First-principles data

PBEsol ΔSCF on r²SCAN+rVV10 geometries run on aminated (001) surface of monoclinic HfO2 with 3.8 bridging NH2 and 3.8 bridging OH groups per nm², O atom (bonded to Mo; accepting an H bond from N; one of 2 alike) of intact adsorbed MoO2Cl2, at a coverage of 0.95/nm² (remark: its lab check passed, but had no case like this; the surface is metastable, as it has a lower form) finished: BE(O 1s) relative to E_vac of the surface prior to adsorption (single-line experimental calibration) = 535.35 eV, O 1s CLS relative to the substrate component = 0.54 eV
r²SCAN run on a-InGaZnO (In:Ga:Zn = 1:3:6), O atom (bonded to 4 Zn; 3.40 Å from the defect) at interstitial H (charge +1; as a hydroxyl; nearest metals Zn at 2.5 Å, Zn at 2.5 Å, Zn at 2.6 Å, Ga at 3.1 Å and In at 3.6 Å) (remark: not checked against measurements; a learned potential made the glass; includes a lasting rearrangement of the glass; without the cell's charged background, about 0.2 eV higher per unit of positive charge; with the core hole its sign may differ) finished: O 1s binding energy shift without final-state effects, relative to the O average in the defect-free film = 0.28 eV, defect-induced initial-state shift in the O 1s binding energy of the same atom = 0.12 eV
r²SCAN with semicore states run on amorphous In-Zn oxide (In:Zn = 5:1), In atom (bonded to 5 O at 2.04 to 2.41 Å), defect-free, quenched sample 7 (remark: such values missed their lab check, which had only other elements; a learned potential made the glass) finished: ¹¹⁵In quadrupolar coupling constant C_Q = 171 MHz
HSE06 ΔSCF on r²SCAN+rVV10 geometries run on OH-terminated α-cristobalite SiO2(101) bearing 4.9 single Si–OH groups per square nanometer, C atom (in CH3AlClO3; bonded to 2 H, O and Al) of the adsorbed product of the step O-AlMeCl* + O3 → O-AlCl(CH2-OOOH)* (earlier: AlMe2Cl monomer binds at O-H and loses Me as CH4), at a coverage of 0.61/nm² (remark: its lab check passed, but had no case like this; the product may have lower forms) finished: BE(C 1s) relative to E_vac of the surface prior to adsorption (single-line experimental calibration) = 291.13 eV
DD-r²SCAN run on monoclinic ZrO2 [P21/c], Se on O's site, on the O site with 3 Zr neighbours at a mean 2.09 Å, net spin 1 μB at charge +3 and 0 μB at charge +2 (remark: it has rearranged away from the named sites; one charge is never the lowest (negative U)) finished: configuration-coordinate difference ΔQ between the q = +3 and q = +2 equilibrium geometries = 2.47 amu^½ Å, maximum atomic displacement between charge states +3 and +2 = 0.26 angstrom
TASK run on Fe on Ga's site with added H near the interface of Si3N4 on the polar faces of GaN, 3.2 Å into the GaN from interface 1, the Ga face, (0001), of GaN against Si3N4 (remark: one site in one model; its depth differs with its charge; not checked against measurements) finished: E(+1/0) − E_V, with E_V of GaN = 1.45 eV
ωB97X-D3(BJ) run on gas-phase reaction SiF2I2 + HI → SiFI3 + HF finished: length of the reacting Si–F bond in the first reactant = 1.58 angstrom, Mayer's bond order for the reacting silicon-fluorine bond in the first-listed reactant = 1.19, Hirshfeld charge of Si in the first reactant = 0.39 e, reacting H-I bond distance in reactant 2 = 1.61 angstrom, Mayer bond order (MBO) of the reactive H–I bond in the second reactant = 0.99
r²SCAN run on HZO [Pc], nitrogen-for-oxygen substitution (N(O)), O site, CN = 2 Hf + 1 Zr, ⟨d⟩ = 2.11 Å, M = 1 μB (q = +2) and 0 μB (q = +1), metastable geometry for q = +2 (remark: this method missed its lab check) finished: trap level E_t − E_v (2+/+) = 0.87 eV, trap depth E_c − E_t (2+/+) = 3.60 eV
r²SCAN run on amorphous Ga-Zn oxide (Ga:Zn = 5:1), O atom (bonded to 2 Ga and 1 Zn; 2.69 Å from the defect) at an O vacancy holding one H (charge -1; as H on metal; the missing O was bonded to 3 Ga; nearest metals Ga at 1.6 Å, Ga at 1.7 Å, Ga at 2.2 Å, Ga at 3.2 Å and Ga at 3.3 Å) (remark: such values missed their lab check; a learned potential made the glass; metals trap two of the electrons) finished: ¹⁷O quadrupolar coupling constant C_Q = 6.58 MHz, EFG tensor asymmetry = 0.49
rev-vdW-DF2 run on β-Si3N4(0001) with 6.0 NH2 and 6.0 NH per nm², band of the skeletal bend at CH bonded to two C (the 2nd highest in wavenumber of 3 such; one mode per cell) at the reacting site after the step N-H* + SiPh(OMe)3 → N-SiPh(OMe)2* + MeOH, 1.5 nm² cell (remark: not checked against measurements; the product may have lower forms) finished: integrated IR absorption intensity per cell, polarised along the surface normal = 0.2 km/mol
r²SCAN run on a-InGaZnO (In:Ga:Zn = 3:1:1), O atom (bonded to 1 In and 2 Ga; 3.97 Å from the defect) at an O vacancy holding two H (charge 0; as two H on metals; the missing O was bonded to 4 In; nearest metals In at 2.1 Å, In at 2.2 Å, In at 2.4 Å, In at 2.6 Å and In at 3.8 Å) (remark: such values missed their lab check; a learned potential made the glass; the structure isn't a minimum in HSE06) finished: ¹⁷O quadrupolar coupling constant C_Q = 4.61 MHz, EFG tensor asymmetry = 0.10
rev-vdW-DF2 run on H-transfer step from adsorbed CH2CHCHC to the Pt(111) surface, CH2CHCHC* → CHCHCHC* + H* finished: transition-state C–H bond length for the bond being broken = 1.58 angstrom, abs(ν_imag) at the TS, rigid slab = 858 cm⁻¹, net charge on the adsorbate at the saddle point (Bader partitioning) = -0.09 e, ZPVE correction to the forward barrier height = -0.21 eV
r²SCAN+rVV10//rev-vdW-DF2 run on reaction WH2Cp2(g) + 10 H2O2(g) → W(s) + 10 CO2(g) + 16 H2(g) (remark: this method missed its lab check, putting depositions too far uphill) finished: ΔE_rxn (electronic) = -26.67 eV, free energy change of the reaction at 200 °C, 1 bar of each gas = -37.90 eV, free energy change of the reaction at 300 °C, 1 bar of each gas = -39.65 eV, free energy change of the reaction at 400 °C, 1 bar of each gas = -41.43 eV
BEEF-vdW on rev-vdW-DF2 geometries run on bare tetragonal SrTiO3(001), SrO-ended, ordered monolayer of the amine C10H6F17N (R-NH2 → RNH2*, R = 1H,1H,2H,2H-perfluorodecyl) (remark: this kind of calculation missed its lab check) finished: surface density that minimises the energy per adsorbed molecule (1.65, 2.2 and 3.3 compared) = 1.65 molecules/nm²
r²SCAN molecular dynamics run on (100)-oriented Si slab with a 2×1 reconstruction and every dimer atom singly terminated by Br, one impact of a neutral 50 eV Ar atom, 75° off-normal incidence, trajectory 1.18 Å from Br sitting 2.1 Å above the top and 0.66 Å from Br sitting 2.1 Å above the top, 0 K substrate, depths referenced to the uppermost host atom, positive downward, negative above it (remark: one trajectory, not a mean) finished: r(projectile–nearest atom) at t = 25.9 fs = 3.19 angstrom, r(projectile–nearest atom) at t = 30.1 fs = 3.05 angstrom, r(projectile–nearest atom) at t = 63.8 fs = 2.48 angstrom, r(projectile–nearest atom) at t = 79.4 fs = 1.85 angstrom, r(projectile–nearest atom) at t = 94.7 fs = 2.93 angstrom, r(projectile–nearest atom) at t = 129.8 fs = 3.13 angstrom
HSE run on cubic Sc2O3 [Ia-3], F on O's site next to Zr on Sc's site, in its lowest form at each charge (remark: the supercell may bias an open shell's anisotropy; not checked against measurements) finished: lowest principal value of the elastic dipole tensor for q = +1, E_F = E_VBM (positive = expansive) = 4.9 eV, middle of the three eigenvalues of the elastic dipole P, charge state q = +1, Fermi level pinned at the VBM, P > 0 for expansion = 5.2 eV, maximum principal elastic dipole, charge +1, E_F − E_VBM = 0 (positive for expansion) = 7.5 eV
r²SCAN run on diffusion of the pair of substitutional W and a vacancy on Cu sites along the (211) twin boundary in θ-CuAl2 (remark: not checked against measurements; the defect's lowest form includes an antisite, and might come apart; a path might leave an antisite behind; may depend on the cell's width; a lower path may exist) finished: [01-1] migration barrier = 1.91 eV, migration energy in the plane, orthogonal to [01-1] = 1.91 eV, migration barrier along the easiest direction, referenced to bulk = 0.89 eV, migration barrier in the easiest direction minus the bulk's, plus the segregation energy = -0.16 eV
ωB97X-D3(BJ) run on gaseous In(GeH2F)F2 finished: net dipole moment = 4.33 D
rev-vdW-DF2 run on clean Ir(111), band of the antisymmetric C-H stretch of CH3 bonded to Ga (4 modes per cell) at the reacting site after the step GaMe3 → GaMe2* + Me*, cell area 1.0 nm² (remark: not checked against measurements; the product may have lower forms) finished: integrated IR absorption intensity per cell, polarised along the surface normal = 5.4 km/mol
r²SCAN run on a-InGaZnO (In:Ga:Zn = 3:2:1), O atom (bonded to 3 In and 1 Ga; 3.80 Å from the defect) at an O vacancy (charge 0; the missing O was bonded to 3 In; nearest metals In at 1.9 Å, In at 1.9 Å, In at 2.5 Å, In at 3.0 Å and Ga at 3.4 Å) (remark: not checked against measurements; a learned potential made the glass; with the core hole its sign may differ) finished: O 1s binding energy shift without final-state effects, relative to the O average in the defect-free film = -0.04 eV, defect-induced initial-state shift in the O 1s binding energy of the same atom = -0.05 eV
HISS run on wurtzite GaN [P63mc], In on Ga's site next to a vacancy of Ga, net spin 1 μB at charge -2 and 0 μB at charge -3 (remark: from an extrapolated curve; such barriers missed their lab check, and real ones can be far lower) finished: classical barrier for hole capture at charge state -3 (configuration-coordinate diagram) = 1.78 eV
HISS run on rutile germanium dioxide, gold-for-germanium substitution (Au(Ge)), N↑ − N↓ equivalent to 0 μB at q = +1 and 1 μB at q = 0, higher-lying local minimum at q = 0 (remark: the carrier changes its orbital on the way; from an extrapolated curve; such barriers missed their lab check, and real ones can be far lower) finished: electron capture barrier E_b (classical, CCD, initial charge state q = +1) = 0.34 eV
LAK on r²SCAN geometries run on a-InGaZnO (In:Ga:Zn = 2:3:1), O atom (bonded to 1 In, 1 Ga and 2 Zn; to 1 In, 1 Ga and 1 Zn without the defect; 3.99 Å from the defect) at interstitial H (charge -1; as a hydroxyl; nearest metals Zn at 2.3 Å, Ga at 2.5 Å, In at 2.7 Å, In at 3.0 Å and Ga at 3.1 Å) (remark: such values missed their lab check; a learned potential made the glass; it may ionize in a larger cell; metals trap two of the electrons, and in HSE06 such forms are almost never as stable as charge +1; includes a lasting rearrangement of the glass; the sign means little, as η is near 1) finished: ¹⁷O quadrupolar coupling constant C_Q = 2.66 MHz
r²SCAN run on hafnon (hafnium silicate), phosphorus-vacancy pair (P(Si)–V(Hf)), q = -3 (remark: such values missed their lab check) finished: O 1s binding-energy shift from the defect-free crystal in the initial-state approximation (average of 2 atoms 4.5 Å from the defect center) = -0.59 eV